Calculated properties

amorphous In-Ga-Zn oxide (In:Ga:Zn = 2:3:1), O atom (neighbours Ga at 1.83 Å (which has 5 O), Ga at 1.96 Å (5 O), In at 2.26 Å (5 O)), defect-free, quenched sample 1, rearranged to a lower form, 1 eV broadening, energy scale calibrated to ZnO's measured peak
functional: LAK with a full core hole on r²SCAN geometries
remark: not checked against measurements; a learned potential made the glass
σ_peak (O K-edge absorption, 1st of 2 peaks): 0.97 Mb
O K-edge XAS intensity at the top of peak 2 of 2 (as a cross section): 1.21 Mb

low-density amorphous structure of InGaZnO4 at 5.53 grams per cubic centimetre, O atom (neighbours Zn at 1.88 Å (which has 3 O), Ga at 1.90 Å (4 O), Zn at 1.99 Å (4 O), In at 2.21 Å (6 O)), melt-quench model no. 5, without defects, 1 eV smearing, energy calibration from the experimental ZnO peak position
functional: r²SCAN with half a core hole
remark: not checked against measurements; a learned potential made the glass
σ_peak (O K-edge absorption, 1st of 4 peaks): 1.07 Mb
O K-edge XAS intensity at the top of peak 2 of 4 (as a cross section): 1.41 Mb
O K-edge XAS peak height (absolute cross section, 3rd of 4 peaks): 0.92 Mb
O K-edge NEXAFS peak height (absolute cross section, 4th of 4 peaks): 0.44 Mb

amorphous In-Ga-Zn-O (In:Ga:Zn = 5:1:3), mean spectrum of 48 random O atoms, pristine, broadened by 1 eV, energies aligned to the experimental peak of ZnO
functional: LAK with a full core hole on r²SCAN geometries
remark: not checked against measurements; a learned potential made the glass
σ_peak (O K-edge absorption, 1st of 2 peaks): 0.88 Mb
O K-edge XAS intensity at the top of peak 2 of 2 (as a cross section): 0.72 Mb

amorphous InGaO_x (In/Ga = 1/5), O atom (neighbours Ga at 1.91 Å (which has 5 O), In at 2.12 Å (6 O), In at 2.13 Å (5 O); 2.78 Å from the defect) at an O vacancy (charge 0; the missing O was bonded to 1 In and 2 Ga; nearest metals In at 1.5 Å, Ga at 1.8 Å, Ga at 2.5 Å, Ga at 3.4 Å and Ga at 3.7 Å), broadened by 1 eV, energy scale aligned to the experimental peak of ZnO
functional: LAK with a full core hole on r²SCAN geometries
remark: not checked against measurements; a learned potential made the glass
σ_peak (O K-edge absorption, 1st of 4 peaks): 1.12 Mb
O K-edge XAS intensity at the top of peak 2 of 4 (as a cross section): 0.81 Mb
O K-edge XAS peak height (absolute cross section, 3rd of 4 peaks): 0.62 Mb
O K-edge NEXAFS peak height (absolute cross section, 4th of 4 peaks): 0.54 Mb

amorphous GaZnO_x (Ga/Zn = 1/1), O atom (neighbours Ga at 1.84 Å (which has 4 O), Zn at 1.89 Å (4 O), Zn at 2.07 Å (4 O)), melt-quench model no. 7, without defects, 1 eV smearing, energy calibration from the experimental ZnO peak position
functional: LAK with a full core hole on r²SCAN geometries
remark: not checked against measurements; a learned potential made the glass
σ_peak (O K-edge absorption, 1st of 4 peaks): 0.94 Mb
O K-edge XAS intensity at the top of peak 2 of 4 (as a cross section): 1.02 Mb
O K-edge XAS peak height (absolute cross section, 3rd of 4 peaks): 0.74 Mb
O K-edge NEXAFS peak height (absolute cross section, 4th of 4 peaks): 0.38 Mb

amorphous GaZnO_x (Ga/Zn = 2/1), O atom (neighbours Ga at 1.87 Å (which has 4 O), Ga at 1.89 Å (4 O), Ga at 2.15 Å (5 O)), melt-quench model no. 5, without defects, 1 eV smearing, energy calibration from the experimental ZnO peak position
functional: LAK with a full core hole on r²SCAN geometries
remark: not checked against measurements; a learned potential made the glass
σ_peak (O K-edge absorption, 1st of 2 peaks): 1.16 Mb
O K-edge XAS intensity at the top of peak 2 of 2 (as a cross section): 0.88 Mb

amorphous GaZnO_x (Ga/Zn = 1/2), O atom (of a hydroxyl; neighbours Zn at 1.93 Å (which has 4 O), Zn at 2.01 Å (4 O); H at 0.970 Å; 0.97 Å from the defect) at interstitial H (charge +1; as a hydroxyl; nearest metals Zn at 2.5 Å, Zn at 2.7 Å, Zn at 2.8 Å, Ga at 2.8 Å and Ga at 3.1 Å), broadened by 1 eV, energy scale aligned to the experimental peak of ZnO
functional: r²SCAN with half a core hole
remark: not checked against measurements; a learned potential made the glass; includes a lasting rearrangement of the glass
σ_peak (O K-edge absorption, 1st of 2 peaks): 1.22 Mb
O K-edge XAS intensity at the top of peak 2 of 2 (as a cross section): 0.52 Mb

amorphous InGaO_x (In/Ga = 1/2), O atom (neighbours Ga at 1.82 Å (which has 4 O), Ga at 1.91 Å (5 O), In at 2.12 Å (6 O)), melt-quench model no. 6, without defects, 1 eV smearing, energy calibration from the experimental ZnO peak position
functional: r²SCAN with half a core hole
remark: not checked against measurements; a learned potential made the glass
σ_peak (O K-edge absorption, 1st of 3 peaks): 0.78 Mb
O K-edge XAS intensity at the top of peak 2 of 3 (as a cross section): 1.14 Mb
O K-edge XAS peak height (absolute cross section, 3rd of 3 peaks): 0.91 Mb

amorphous GaZnO_x (Ga/Zn = 5/1), O atom (neighbours Ga at 1.77 Å (which has 4 O), Ga at 1.78 Å (4 O); 2.84 Å from the defect) at an O vacancy (charge +2; the missing O was bonded to 3 Ga; nearest metals Ga at 2.2 Å, Ga at 2.4 Å, Ga at 2.5 Å, Ga at 2.5 Å and Ga at 2.8 Å), broadened by 1 eV, energy scale aligned to the experimental peak of ZnO
functional: LAK with a full core hole on r²SCAN geometries
remark: not checked against measurements; a learned potential made the glass; includes a lasting rearrangement of the glass
σ_peak (O K-edge absorption, 1st of 5 peaks): 0.93 Mb
O K-edge XAS intensity at the top of peak 2 of 5 (as a cross section): 1.00 Mb
O K-edge XAS peak height (absolute cross section, 3rd of 5 peaks): 0.45 Mb
O K-edge NEXAFS peak height (absolute cross section, 4th of 5 peaks): 0.44 Mb
O K-edge NEXAFS peak height (absolute cross section, 5th of 5 peaks): 0.37 Mb

amorphous In-Ga-Zn oxide (In:Ga:Zn = 5:1:6), O atom (neighbours Zn at 1.96 Å (which has 4 O), In at 2.13 Å (5 O), In at 2.17 Å (6 O), In at 2.22 Å (5 O)), defect-free, quenched sample 7, 1 eV broadening, energy scale calibrated to ZnO's measured peak
functional: r²SCAN with a full core hole
remark: not checked against measurements; a learned potential made the glass
σ_peak (O K-edge absorption, 1st of 4 peaks): 1.28 Mb
O K-edge XAS intensity at the top of peak 2 of 4 (as a cross section): 0.61 Mb
O K-edge XAS peak height (absolute cross section, 3rd of 4 peaks): 0.57 Mb
O K-edge NEXAFS peak height (absolute cross section, 4th of 4 peaks): 0.42 Mb

amorphous In-Ga-Zn oxide (In:Ga:Zn = 1:4:1), mean spectrum of 8 random O atoms, defect-free, quenched sample 4, 1 eV broadening, energy scale calibrated to ZnO's measured peak
functional: r²SCAN with half a core hole
remark: not checked against measurements; a learned potential made the glass
σ_peak (O K-edge absorption, 1st of 2 peaks): 0.97 Mb
O K-edge XAS intensity at the top of peak 2 of 2 (as a cross section): 0.95 Mb

amorphous In-Ga-Zn-O (In:Ga:Zn = 3:2:1), O atom (neighbours In at 2.23 Å (which has 5 O), In at 2.24 Å (6 O), In at 2.28 Å (6 O), In at 2.33 Å (5 O)), melt-quench model no. 1, without defects, 1 eV smearing, energy calibration from the experimental ZnO peak position
functional: r²SCAN with a full core hole
remark: not checked against measurements; a learned potential made the glass
σ_peak (O K-edge absorption, 1st of 3 peaks): 1.01 Mb
O K-edge XAS intensity at the top of peak 2 of 3 (as a cross section): 1.01 Mb
O K-edge XAS peak height (absolute cross section, 3rd of 3 peaks): 0.36 Mb